First-principles data

Within r2SCAN+rVV10//rev-vdW-DF2, CCHCCHC* dissociation into CCHC* and CHC* on Co(0001) (remark: the same calculation in rev-vdW-DF2 missed its lab check; its magnetic state may differ from rev-vdW-DF2's; the barrier may be too low, as DFT didn't follow the whole path) is found to have a transition-state energy relative to the adsorbed reactant of 1.17 eV.
Within rev-vdW-DF2, the TaN(10-11) surface reaction Ta(CH3O)3(NH3)* → Ta(CH3O)3(NH2)* + H* (ε phase, N-terminated slab) (remark: this method missed its lab check) is found to have a transition-state energy relative to the adsorbed reactant of 0.44 eV.
Within rev-vdW-DF2, the SiCl2CH2CHCH2* → CH2CHCH2* + SiCl2* reaction on silicon-terminated PtSi(011) (axes b < a < c) (remark: this method missed its lab check) is found to have a transition-state energy relative to the adsorbed reactant of 1.25 eV.
the reaction CHCO* → CH* + CO* on Ru(10-11) was studied in rev-vdW-DF2 (remark: this method missed its lab check), where its transition-state energy relative to the adsorbed reactant equals 0.44 eV.
Within rev-vdW-DF2, the reaction Ti(N(CH3)2)Cl2* → Ti(N(CH3)2)Cl* + Cl* on Al-terminated γ-TiAl(110) (remark: this method missed its lab check) is found to have a transition-state energy relative to the adsorbed reactant of 0.50 eV.
Within r2SCAN+rVV10//rev-vdW-DF2, splitting of surface-bound Ir(CF3C(O)CC(CF3)O)(CO)2 into surface-bound Ir(CO)2 and CF3C(O)CC(CF3)O on iridium(211) (remark: the same calculation in rev-vdW-DF2 missed its lab check) is found to have a transition-state energy relative to the adsorbed reactant of 0.19 eV.
hydrogen loss from the Cp ligand on Al/Ir-terminated IrAl(110) (C₅H₅* → cyclo[CCHCHCHCH]* + H*) was studied in RPBE//rev-vdW-DF2, where its transition-state energy relative to the adsorbed reactant equals 0.85 eV.
Within RPBE//rev-vdW-DF2, the bond scission of adsorbed AlBr3 that gives AlBr2* and Br* on tungsten (110) (remark: a pose with a barely broken bond is lower) is found to have a transition-state energy relative to the adsorbed reactant of 0.02 eV.
Within RPBE//rev-vdW-DF2, BHOC(CH3)(CHC(CH3)(O))* → BH* + acac* on Rh(211) (acac: acetylacetonate) (remark: a bond is so stretched that an adsorbate may be little more than its pieces; further bonds break past the saddle) is found to have a transition-state energy relative to the adsorbed reactant of 0.58 eV.
Within r2SCAN+rVV10//rev-vdW-DF2, the surface reaction CH3CHCH2* → CH3CHCH* + H* on the Si-terminated MnP-type RhSi(011) surface (axes b < a < c) (remark: the same calculation in rev-vdW-DF2 missed its lab check) is found to have a transition-state energy relative to the adsorbed reactant of 0.86 eV and a transition-state energy referenced to the vapour-phase reactant of -0.24 eV.
Within rev-vdW-DF2, the formation of Ru* and cyclo[CCHCHCHCH]* from Ru(cyclo[CCHCHCHCH])* on the RuAl(100) surface terminated by Al atoms (remark: this method missed its lab check; DFT didn't follow the whole path) is found to have a transition-state energy relative to the adsorbed reactant of 1.33 eV.
Within optB88-vdW//rev-vdW-DF2, CH3CHCH2* → CH2CHCH2* + H* on Al/Rh-terminated RhAl(110) (remark: the same calculation in rev-vdW-DF2 missed its lab check) is found to have a transition-state energy relative to the adsorbed reactant of 0.78 eV and a transition-state energy referenced to the vapour-phase reactant of -0.20 eV.
the bond scission of adsorbed CH3CCHC that gives CH2CCHC* and H* on nickel (111) was studied in rev-vdW-DF2 (remark: this method missed its lab check), where its transition-state energy relative to the adsorbed reactant equals 0.43 eV.
Within optB88-vdW//rev-vdW-DF2, the reaction Ni(dmap)* → Ni* + dmap* on Al/Ni-terminated NiAl(110) (dmap: 1-dimethylamino-2-propoxide) (remark: the same calculation in rev-vdW-DF2 missed its lab check) is found to have a transition-state energy relative to the adsorbed reactant of 0.81 eV.
the reaction N2H4* → 2 NH2* on Mo(110) precovered with 1.7 PhEt per nm² (1.75 nm² cell, PhEt: ethylbenzene) was studied in rev-vdW-DF2 (remark: this method missed its lab check on clean surfaces' barriers; the search may have missed a lower arrangement of the layer), where its transition-state energy relative to the adsorbed reactant equals 0.30 eV and its reverse reaction barrier with respect to separately adsorbed products equals 3.13 eV.
Within rev-vdW-DF2, the reaction SiF2I2* → SiFI2* + F* on Ni-terminated δ-Ni2Si(100) (axes b < a < c) (remark: this method missed its lab check; the path may rise further; only an estimate, as no saddle converged; further bonds break past the saddle) is found to have a transition-state energy relative to the adsorbed reactant of 0.22 eV and a transition-state energy referenced to the vapour-phase reactant of -1.22 eV.
the elementary step COOH* + * → CO2* + H* on C54-TiSi2(111) with Si termination was studied in RPBE//rev-vdW-DF2, where its transition-state energy relative to the adsorbed reactant equals 0.94 eV.
Within r2SCAN+rVV10//rev-vdW-DF2, BO* + * → B* + O* on Ni/Si-terminated NiSi(111), with * a surface site (remark: the same calculation in rev-vdW-DF2 missed its lab check; the barrier may be too low, as DFT didn't follow the whole path) is found to have a transition-state energy relative to the adsorbed reactant of 1.43 eV.
Within r2SCAN+rVV10//rev-vdW-DF2, the reaction C2H4* → CH2CH* + H* on Si-terminated Mo3Si(110) (remark: the same calculation in rev-vdW-DF2 missed its lab check) is found to have a transition-state energy relative to the adsorbed reactant of 0.71 eV and a transition-state energy referenced to the vapour-phase reactant of -0.17 eV.
CoH(PF2)(PF3)2* → Co(PF2)(PF3)2* + H* on Al/Co-terminated CoAl(110) was studied in rev-vdW-DF2 (remark: this method missed its lab check; the program warned about an electronic state), where its transition-state energy relative to the adsorbed reactant equals 0.10 eV.
Cl atom transfer from adsorbed Si2Cl6 to the Si-terminated (112) surface of tetragonal MoSi2, leaving SiCl2SiCl3* was studied in RPBE//rev-vdW-DF2 (remark: the saddle is mainly another motion than the bond's breaking; the reactant is unbound in this method, so this means little), where its transition-state energy relative to the adsorbed reactant equals 0.79 eV.
surface decomposition of CCCHCCF2* to CCCHCCF* + F* on the Al termination of θ-CuAl2(001) was studied in r2SCAN+rVV10//rev-vdW-DF2 (remark: the same calculation in rev-vdW-DF2 missed its lab check), where its transition-state energy relative to the adsorbed reactant equals 0.33 eV.
Within RPBE//rev-vdW-DF2, the reaction Mo((CH3)3CN)2(HN(CH3)2)(NH2)* → Mo((CH3)3CN)2(NH2)* + HN(CH3)2* on Mo/N-terminated β-Mo2N(001) (remark: the program warned about an electronic state; the barrier may be too low, as DFT didn't follow the whole path) is found to have a transition-state energy relative to the adsorbed reactant of 0.44 eV.
Within r2SCAN+rVV10//rev-vdW-DF2, the reaction Ta((CH3)3CN)(N(CH3)2)3* → Ta((CH3)3CN)(CH3NCH2)(N(CH3)2)2* + H* on Si-terminated TaSi2(10-12) (remark: the same calculation in rev-vdW-DF2 missed its lab check) is found to have a transition-state energy relative to the adsorbed reactant of 1.41 eV and a transition-state energy referenced to the vapour-phase reactant of -1.17 eV.
Within optB88-vdW//rev-vdW-DF2, the bond scission of adsorbed CH3CH(CH3)NC(CH3)NC(CH2)CH3 that gives CH3CH(CH3)NC(CH3)NC(CH2)CH2* and H* on copper (111) (remark: the same calculation in rev-vdW-DF2 missed its lab check) is found to have a transition-state energy relative to the adsorbed reactant of 1.12 eV.
Hf(NH)I* → HfNI* + H* on Hf/N-terminated HfN(100) was studied in r2SCAN+rVV10//rev-vdW-DF2 (remark: the same calculation in rev-vdW-DF2 missed its lab check; the program warned about an electronic state; the barrier may be too low, as DFT didn't follow the whole path), where its transition-state energy relative to the adsorbed reactant equals 1.08 eV.